Computed values

Calculations on an O atom (bonded to 2 In and 1 Ga; 3.46 Å from the defect) at an O vacancy holding one H (charge -1; as H on metal; the missing O was bonded to 1 In and 3 Zn; nearest metals In at 1.6 Å, In at 1.8 Å, Zn at 2.0 Å, Zn at 3.6 Å and In at 3.9 Å) in amorphous phase of InGaZnO$_4$ (270 K/ps quench) with r2SCAN (remark: such values missed their lab check; a learned potential made the glass; metals trap two of the electrons, and in HSE06 such forms are almost never as stable as charge +1; includes a lasting rearrangement of the glass) yield a ¹⁷O quadrupole coupling C_Q (eQV_zz/h) of 4.62 MHz and an EFG asymmetry parameter η of 0.49.
Calculations on an O atom (bonded to 2 In and 2 Ga; 2.57 Å from the defect) at an O vacancy (charge +2; the missing O was bonded to 4 In; nearest metals In at 2.4 Å, Ga at 2.4 Å, In at 2.6 Å, In at 2.7 Å and In at 2.7 Å) in amorphous In-Ga-Zn oxide (In:Ga:Zn = 3:1:1) with HSE06 on r2SCAN geometries (remark: such values missed their lab check; a learned potential made the glass; the structure isn't a minimum in HSE06) yield a ¹⁷O quadrupole coupling C_Q (eQV_zz/h) of 2.73 MHz.
With LAK on r2SCAN geometries, we obtain for an O atom (bonded to 1 In and 2 Ga; 3.80 Å from the defect) at interstitial H (charge -1; as H on metal; nearest metals Zn at 1.6 Å, Ga at 2.2 Å, Zn at 2.7 Å, Ga at 2.9 Å and In at 3.0 Å) in amorphous In-Ga-Zn oxide (In:Ga:Zn = 1:3:2) (remark: such values missed their lab check; a learned potential made the glass; usually not the lowest form at this charge) a ¹⁷O quadrupole coupling C_Q (eQV_zz/h) of 4.64 MHz.
With r2SCAN, we obtain for an O atom (bonded to 3 Ga at 1.86 to 1.90 Å) in non-crystalline In-Ga oxide of metal composition In:Ga = 1:5 (defect-free, melt-quenched sample 2) (remark: such values missed their lab check; a learned potential made the glass) a ¹⁷O quadrupole coupling C_Q (eQV_zz/h) of 4.74 MHz and an EFG asymmetry parameter η of 0.26.
Calculations on an O atom (bonded to 1 In, 1 Ga and 1 Zn at 1.83 to 2.13 Å) in amorphous phase of In-Ga-Zn-O with 2:2:1 cation stoichiometry (defect-free, melt-quenched sample 8) with r2SCAN with semicore states (remark: such values missed their lab check; a learned potential made the glass) yield a ¹⁷O quadrupole coupling C_Q (eQV_zz/h) of 6.00 MHz.
Calculations on an O atom (bonded to 2 In and 1 Ga at 1.86 to 2.09 Å) in amorphous In-Ga-Zn oxide (In:Ga:Zn = 1:1:2) (defect-free, quenched sample 3) with HSE06 on r2SCAN geometries (remark: such values missed their lab check; a learned potential made the glass) yield a ¹⁷O quadrupole coupling C_Q (eQV_zz/h) of 5.61 MHz.
With LAK on r2SCAN geometries, we obtain for an O atom (bonded to 1 In and 2 Ga at 1.82 to 2.09 Å) in amorphous In-Ga-Zn oxide (In:Ga:Zn = 4:2:3) (defect-free, quenched sample 5) (remark: such values missed their lab check; a learned potential made the glass) a ¹⁷O quadrupole coupling C_Q (eQV_zz/h) of 5.26 MHz.
Calculations on an O atom (bonded to 2 In and 1 Ga; 2.82 Å from the defect) at an O vacancy (charge +2; the missing O was bonded to 3 In and 1 Zn; nearest metals In at 2.4 Å, In at 2.5 Å, In at 2.6 Å, Zn at 2.8 Å and In at 3.5 Å) in amorphous phase of In-Ga-Zn-O with 3:1:2 cation stoichiometry with r2SCAN (remark: such values missed their lab check; a learned potential made the glass) yield a ¹⁷O quadrupole coupling C_Q (eQV_zz/h) of 5.39 MHz and an EFG asymmetry parameter η of 0.21.